Calculated properties

Task: estimate the SevenNet-l3i5 (machine-learned potential) result for SrCd2As2 (space group P-3m1) (on the lattice of SrCd2P2) (remark: without LO-TO splitting).
Answer: top zone-centre optical mode 168 1/cm